First-principles data

In the lab, unstrained Al2S3 (P61) shows a band gap of 4.1 eV. When Al2S3 in Cc (on the lattice of Ga2S3) is calculated with HSE06, the calculated smallest direct gap is 4.060 eV.
When PdAu6AgIn2 intermetallic in P3m1 (at 4 GPa) is calculated with r²SCAN+SOC (remark: doubtful), the density of states within about 0.2 eV of the Fermi level is 0.323 states/eV per atom.
We ran PBEsol on palladium zinc selenide (Pd5ZnSe) in P4/mmm (remark: without LO-TO splitting) and found that its top optical phonon is 231 cm-1.
When CsLuS2 in P63/mmc (+1.5% biaxial strain in the (0001) plane) is calculated with PBEsol, the volume is 27.3 Å³/atom.